Computed values

We ran MS2 on Ca2HfZr3Ir4 (C222) (remark: doubtful: it includes the strain energy of another functional's geometry) and found that its energy of formation is -0.62 eV/atom.